Calculated properties

With r2SCAN-D4/SMD//B3LYP-D4 with no outer waters, we obtain for the aqueous equilibrium [TaO(OH)₄(H₂O)]⁻ + C₉H₇NO ⇌ [TaO(C₉H₆NO)(OH)₃]⁻ + 2 H₂O (ligand, in any protonation state: 8-hydroxyquinolinate) (remark: not checked against measurements, and ωB97M-V/SMD's mean absolute error on binding constants is 9.3 log units) a decimal logarithm of the equilibrium constant K at 25 °C of 7.1.

Calculations on [RuO(OH)₄](aq) + C₆H₈O₇ ⇌ [RuO₂(C₆H₆O₇)(H₂O)](aq) + 2 H₂O (ligand, in any protonation state: citrate) with r2SCAN-D4/SMD//B3LYP-D4 with 12 explicit outer waters (remark: not checked against measurements, and ωB97M-V/SMD's mean absolute error on binding constants is 2.5 log units; a structure keeps a stray imaginary mode) yield a decimal logarithm of the equilibrium constant K at 25 °C of 6.2.